First-principles data

Crystal; Space group; Case; Theory; Remark; Result
indium(III) phosphide; -; Be-on-In substitution complexed with a Sn-on-In substitution, charge 0, Cs symmetry, local vibrational mode: the 2nd highest of 6; PBEsol at r²SCAN's lattice; -; ω_harm (64-site cell, 1 k-point) 457 1/cm
freestanding Hf0.5Zr0.5O2 membrane with (110) faces and 6 cation layers, derived from the tetragonal P42/nmc polymorph; -; indexed on a 3.6 × 3.6 × 5.2 Å cell, Hf and Zr in alternate planes, with 1 × (O replaced by 2 Cl) on each face per 26 Å² cell; r²SCAN+rVV10; "not checked against measurements; the film left that phase as it relaxed, and what it became depends on the search"; "⟨dM–O⟩ for μ_3-O at the lower-E_vac surface 2.08 Å; mean net Bader charge of O with 3 nearest-neighbor cations at the face with the lower E_vac -1.30 e; ⟨dM–O⟩ for μ_4-O at the lower-E_vac surface 2.24 Å; mean net Bader charge of O with 4 nearest-neighbor cations at the face with the lower E_vac -1.37 e"
wurtzite AlN; P63mc; interstitial Fe, charge +3, 1 unpaired electron, no free-carrier scattering, averaged over directions; r²SCAN + T-matrix and Boltzmann transport; "this method missed its lab check on dopants that give free carriers; the defect's scattering is probably a little low; leaves out scattering by the defect's spin or reorientation"; "concentration of defects at which the phonon thermal conductivity at 300 K falls by 10% 5.7e+18 cm^-3; concentration of defects at which the phonon thermal conductivity at 300 K falls by 50% 7.4e+19 cm^-3"
amorphous In-Zn oxide (In:Zn = 1:5); -; "O atom (bonded to 4 Zn; 3.29 Å from the defect) at interstitial H (charge +1; as a hydroxyl; nearest metals Zn at 2.3 Å, Zn at 2.3 Å, Zn at 2.6 Å, Zn at 2.6 Å and Zn at 2.7 Å)"; DFT-r2SCAN; "such values missed their lab check; a learned potential made the glass"; "¹⁷O NMR quadrupolar coupling parameter C_Q 4.18 MHz; EFG tensor asymmetry 0.11"
single Co adatom on I-covered Cu(111) (θ_I = 0.25 ML); -; -; transition-state theory on RPBE with r²SCAN+rVV10's prefactor; "not checked against measurements; the search for paths was incomplete; the added element's arrangement is assumed"; "k_hop per path along the easiest direction (T = 25 °C) 2.3e+10 s⁻¹; k_hop per path along the easiest direction (T = 100 °C) 6.2e+10 s⁻¹"
aqueous cleavage of the Si-O bond of Si(OSiH3)2(OH)-OH (a cluster model of SiO2) by OH⁻; -; 3 further explicit waters, etchant at 1 mol/L, associative path; B3LYP-D4/C-PCM; this method missed its lab check; rise in G at 25 °C evaluated between the same two points as the ωB97M-V barrier 72.4 kJ/mol
GaN (10-10) surface, otherwise clean; -; "reaction NH3(g) + CH3* → NH2* + CH4(g) (exchange with a surface group; the molecule's H atom bonds to the surface group's C atom, and the rest of the molecule stays on the surface) at a surface Ga atom, a neighbouring N bears H, 1.32 nm² cell"; r²SCAN+rVV10; "not checked against measurements; a higher saddle may lie on the way; the barrier may be largely the molecule's release from another site; the saddle covers only a later part of the step"; "transition-state energy relative to the adsorbed state 1.50 eV; transition-state energy relative to the separated reactants -0.19 eV"
metallic rhodium; Fm-3m; under a constant hydrostatic pressure of 4 GPa, in tension along [111], other stresses relaxed, stress and strain counted from the hydrostatic state; DFT-r2SCAN; "run without spin, though a magnetic state lies lower at the highest stress; past the first instability in r2SCAN"; "lowest normal-mode frequency of a small supercell at tensile strain ε = 10% (centre-of-mass translations omitted, negative for an unstable mode) -1.13 THz; lowest normal-mode frequency of a small supercell at tensile strain ε = 17.5% (centre-of-mass translations omitted, negative for an unstable mode) -3.35 THz"
MoCl5* → MoCl4* + Cl* on Mo(110) already carrying 10.7 × 10¹⁴ Si adatoms/cm²; -; 1.12 nm² cell; r²SCAN+rVV10//rev-vdW-DF2; "the same calculation in rev-vdW-DF2 missed its lab check on clean surfaces' barriers; an adsorbed state may be short-lived; it may split as it lands; no saddle, as the path falls straight to the products"; barrier along the proposed path, relative to the adsorbed reactant 0.37 eV
a-InZnO (In:Zn = 1:2); -; "In atom (neighbours O at 2.06, 2.10, 2.12, 2.18 and 2.23 Å; nearest metal Zn at 3.11 Å; 2.41 Å from the defect) at an O vacancy holding one H (charge 0; as H on metal; the missing O was bonded to 1 In and 3 Zn; nearest metals Zn at 2.0 Å, Zn at 2.3 Å, Zn at 2.3 Å, In at 2.4 Å and Zn at 2.7 Å)"; DFT-r2SCAN; "not checked against measurements; a learned potential made the glass; it may ionize in a larger cell; this method's Ga and In couplings were 30 to 70% too small in two measured radicals; the isotropic part lacks core polarization; this form is never the stable one in HSE06"; "¹¹⁵In hyperfine tensor average (Axx + Ayy + Azz)/3 28.7 MHz; smallest-magnitude eigenvalue of the In-115 hyperfine matrix 24.5 MHz; ¹¹⁵In hyperfine interaction along the principal axis of second-strongest coupling 25.9 MHz; largest-magnitude principal value of the ¹¹⁵In hyperfine tensor 35.6 MHz"
gaseous ZnH2; -; name: zinc dihydride; G0W0@ωB97X-D3(BJ)//ωB97X-D3(BJ); not checked against measurements; "binding energy of occupied level 2, counted from the highest, with levels of like energy grouped 12.6 eV; binding energy of occupied level 3, counted from the highest, with levels of like energy grouped 17.5 eV; binding energy of occupied level 4, counted from the highest, with levels of like energy grouped 17.7 eV"
amorphous InGaZnO4 quenched at 3 K/ps; -; "O atom (bonded to 3 In and 1 Ga; 2.52 Å from the defect) at an O vacancy with one H 2.1 Å away (charge -1; as H on metal; the missing O was bonded to 2 In, 1 Ga and 1 Zn; the metals nearest to the vacant site are In at 1.3 Å, In at 2.1 Å, Ga at 2.3 Å, Zn at 2.7 Å and Ga at 3.4 Å)"; DFT-r2SCAN; "not checked against measurements; a learned potential made the glass; metals trap two of the electrons, and in HSE06 such forms are almost never as stable as charge +1; without the cell's charged background, about 0.2 eV higher per unit of positive charge; with the core hole its sign may differ"; "initial-state ΔBE(O 1s) vs. the O mean in the defect-free film 0.71 eV; initial-state oxygen 1s core-electron binding energy minus that of the same atom without the defect 0.30 eV"
reaction SiCl4* → SiCl3* + Cl* on Si-terminated CoSi2(111) precovered with 3.4 (Cp) per nm²; -; 1.49 nm² cell; harmonic transition-state theory on optB88-vdW//rev-vdW-DF2; "the same calculation in rev-vdW-DF2 missed its lab check on clean surfaces' barriers; the barrier may be too high, as the path starts above the reactants' lowest state; the surface itself rearranges; the layer rearranges into a higher form than its reference, and a lower one may exist; the search may have missed a lower arrangement of the layer; the barrier may be too low, as DFT didn't follow the whole path; may be too fast, as any rise to the separated fragments isn't counted"; "lg(k_fwd/s⁻¹) at 200 °C -2.8; lg(k_fwd/s⁻¹) at 300 °C 0.1; lg(k_fwd/s⁻¹) at 400 °C 2.1; common logarithm of the reaction probability per surface collision from the gas phase at 300 °C, layer blocking not included -11.0"
reaction Ru(dmbd)(CO)3* → Ru(CH3C(CH2)C(CH2)CH2)(CO)3* + H* on Al-terminated RuAl(100) precovered with 1.9 CH3CH(CH2)CH3 per nm²; -; 1.61 nm² cell, dmbd: 2,3-dimethylbutadiene; optB88-vdW//rev-vdW-DF2; "the same calculation in rev-vdW-DF2 missed its lab check on clean surfaces' barriers; any barrier to entering the layer is left out; DFT didn't follow the whole path"; TS energy vs. gas-phase reactant -0.32 eV
reaction Si3H8* → SiH3SiHSiH3* + H* on Si-terminated PtSi(011) (axes b < a < c) precovered with 3.8 CH3 per nm²; -; 1.58 nm² cell; harmonic transition-state theory on r²SCAN+rVV10//rev-vdW-DF2; the same calculation in rev-vdW-DF2 missed its lab check on clean surfaces' barriers; "lg(k_fwd/s⁻¹) at 200 °C 10.8; lg(k_fwd/s⁻¹) at 300 °C 11.0; lg(k_fwd/s⁻¹) at 400 °C 11.1; log10 kb (s⁻¹ per site, unit coverages) at 300 °C -2.4; common logarithm of the reaction probability per surface collision from the gas phase at 300 °C, layer blocking not included -1.1"
borosilicate glass with four B for every 15 Si, containing one interstitial La atom; -; charge +3, Fermi level at mid-gap, mean over cells' lowest sites; DFT-r2SCAN; "not checked against measurements; the glass is a bond-switching model"; "solution energy relative to bulk La 0.61 eV; E_sol (ref. free La atom) -3.32 eV"
zirconium orthosilicate; I41/amd; Mn at an interstitial site; r²SCAN with HSE06 band edges; "a lower state may be missing; the carriers may be the host's own; a charge may not be stable; a further charge may be stable"; q_min (lowest stable charge state) -3 e
alpha-quartz SiO2; P3221; B on Si's site next to interstitial K, charge 0, atom: O with 1 B at 1.50 Å, 1 Si at 1.60 Å and 1 K at 2.47 Å, 1.5 Å from the defect; HSE06 ΔSCF on r²SCAN geometries; such values missed their lab check; O 1s core-level shift relative to the perfect crystal -1.08 eV
antiparallel bilayer GeI2 with AbC AcB stacking; -; sites lettered from the bottom, anions in capitals; optB86b-vdW; "not checked against measurements; sensitive to the choice of valence shells"; distance from the top atomic plane of the lower layer to the bottom atomic plane of the upper layer 3.375 Å
zinc(II) oxide; -; Te-on-O substitution, charge +1, spin 1/2, about C1 symmetry, nucleus: O with 4 Zn at 1.94 to 2.00 Å, 3.21 Å from the atom with the most spin; r²SCAN on HSE06 geometries; -; "oxygen-17 quadrupole coupling constant (QCC) -1.59 MHz; spin density integrated over the atom's Voronoi cell 0.059 electrons"
binding of C6H6NO6³⁻ to [Zn(H2O)6]²⁺ in water to give [Zn(C6H6NO6)(H2O)2]⁻ and 4 H2O; -; ligand, in any protonation state: nitrilotriacetate; r²SCAN-D4/SMD//B3LYP-D4 with no outer waters; "the same calculation in ωB97M-V/SMD missed its lab check; the method's mean absolute error on like measurements is 10.1 log units"; log K for binding at 25 °C 28.8
F-43m GaSb with [Sn_Ga] = 1.1×10²¹ cm⁻³ (6.25% of Ga sites); -; periodic array of neutral dopants, at the undoped r2SCAN+rVV10 lattice; DFT-r2SCAN; rough, as the carriers share unlike valleys; "mean Δa/a0 (free cell) 0.710 %; dopant lattice expansion coefficient β = (Δa/a)/N 6.46 Å3"
gallium(III) phosphide; -; As-on-Ga substitution, charge -1, spin 1/2, about C3v symmetry, nucleus: As with 3 P at 2.40 to 2.42 Å, part of the defect and with the most spin; DD-PBE0 on HSE06 geometries; a mean over unlike nuclei or directions; "⁷⁵As nuclear quadrupole coupling constant -197 MHz; spin density integrated over the atom's Voronoi cell 0.295 electrons"
divanadium nitride; P-31m; Sn-on-vanadium substitution, rich limits set by the pure elements or spontaneous vacancies, ignoring other compounds; PBEsol on r²SCAN geometries; not checked against measurements; "defect formation energy of dissolved Sn, V-rich chemical potentials, bulk Sn reference 4.33 eV; defect formation energy of dissolved Sn, N-rich chemical potentials, bulk Sn reference 2.64 eV"
a-GaZnO (Ga:Zn = 1:2); -; "O atom (neighbours Zn at 1.93 Å (which has 4 O), Zn at 1.98 Å (4 O), Zn at 2.00 Å (4 O), Zn at 2.02 Å (4 O); 3.18 Å from the defect) at an O vacancy (charge +1; the missing O was bonded to 1 Ga and 2 Zn; nearest metals Ga at 1.6 Å, Zn at 1.9 Å, Zn at 2.1 Å, Ga at 2.9 Å and Zn at 3.4 Å)"; LAK on r²SCAN geometries; "a learned potential made the glass; this form is never the stable one in HSE06"; "site-projected s spin magnetisation (PAW sphere) 0.003 electrons; spin-up minus spin-down p occupancy of the atom's PAW sphere 0.047 electrons"
adsorbate-free Ru (0001) facet; -; Ta atom (bonded to 4 N, and to Ru of the surface) of intact adsorbed Ta(NtBu)(NEt2)3, coverage 0.63 per nm²; r²SCAN ΔSCF on r²SCAN+rVV10 geometries; "its lab check passed, but had no case like this; its calibration, in a metal, may not carry over; less sure for a transition metal in a compound"; Ta 4f7/2 BE (vs. EF, one-point calibration to experiment) 23.52 eV
rock-salt MgO with 2 Ga for Mg and 2 Li for Mg in 16 formula units; -; lowest arrangement found, stress-free, space group P4/mmm, pseudocubic axes a ≤ b ≤ c; DFT-PBEsol; the same calculation in r2SCAN+rVV10 missed its lab check; "polar soft-mode frequency ωSM along a 168 1/cm; soft-mode frequency along the b axis 268 1/cm; soft-mode frequency along the c axis 268 1/cm; soft-mode share of the a-axis lattice permittivity 0.27; fractional soft-mode contribution to ε_ion along b 0.12; soft-mode fraction of the ionic dielectric constant along c 0.12"
gallium(III) arsenide; -; Ta-on-Ga substitution, charge 0, spin 1, about Td symmetry, nucleus: Ga with 4 As at 2.45 Å, 8.03 Å from the atom with the most spin, mean of 12 alike; r²SCAN on HSE06 geometries; "the isotropic part lacks core polarization; in a test radical the isotropic part was over 25% off the all-electron value"; "isotropic hyperfine parameter a(⁶⁹Ga) 3.67 MHz; b(⁶⁹Ga) (axial hf term, A∥ = a + 2b) 0.16 MHz"
Mo(110)/double-layer graphene coincidence interface containing Ta; -; one solute atom per 1.12 nm², matched at 16:22 surface cells, rotated by 6.2°, graphene strained by -0.1% and -2.6%; RPBE+D4; "the same calculation in r2SCAN missed its lab check; an idealized interface, with no sites tried inside the graphene; its dispersion energy is unsure; its electronic state is unsure"; W_sep(with solute) − W_sep(clean) per solute atom (Rice-Wang, solute on the graphene fracture surface) 7.15 eV
hydroxylated anatase TiO2(001) surface (4.7 terminal OH/nm²); -; "C atom (in C6H16N2Ti; bonded to 3 H and N; 2.2 Å above the adsorbate-free surface's top heavy atom) of the adsorbed product of the step O-H* + O-Ti(NEtMe)3* → (O)2Ti(NEtMe)2* + HNEtMe (earlier: Ti(NEtMe)4 binds at O-H and loses NEtMe as HNEtMe), coverage 0.78 per nm²"; HSE06 ΔSCF on r²SCAN+rVV10 geometries; "its lab check passed, but had no case like this; the real surface's full reconstruction is left out; the product may have lower forms"; EB(C 1s) (adsorbate-free surface E_vac = 0, calibrated to one experimental line) 290.56 eV
SiO2 layer on Si0.75Ge0.25(001) strained to match silicon in-plane; -; Si dangling bond (backed by two Si and one Ge, a centre of the Pb family) near the interface, 0.9 Å into the Si0.75Ge0.25 from interface 1, total charge -1, reaction: Si-H → bare Si + H in a nearby bond; DFT-HSE06; "one path at one site in one model; the bonds that change differ from those named; the products have a lower arrangement; this method missed its lab check"; energy of the final state relative to the neutral passivated site alone and an electron at the conduction edge of Si0.75Ge0.25 2.65 eV
F-covered Ag(111) at a coverage of 1.2 F atoms/nm², starting from the clean surface; -; reaction 1/2 F2(g) → F(surface), 0.86 nm² cell; RPBE//r²SCAN+rVV10; r2SCAN+rVV10 missed its lab check; avg. reaction energy, zero to current coverage -2.24 eV